Simulation summary

With MACE-MPA-0 (machine-learned potential), we obtain for the (100) surface of Zr2Sn (space group Pnma) (8.9 Å thick film) a surface energy of 1.44 J/m2.
Calculations on the (11-20) surface of Hf2TaC2N (space group P3m1) (8.0 Å thick film) with r²SCAN yield a surface energy of 3.35 J/m2.
Calculations on the (110) surface of Pt5Ag (space group P4/mmm) (9.8 Å film) with PET-MAD-S 1.6 (machine-learned potential) yield a surface energy of 1.79 J/m2.
Calculations on the (001) surface of Ra2PdO3 (space group Immm) (20.2 Å thick film) with r²SCAN yield a surface energy of 0.43 J/m2.